Simulation summary

[HSE] Cu2GeS4Zn (space group Ama2): volume = 19 Å³/atom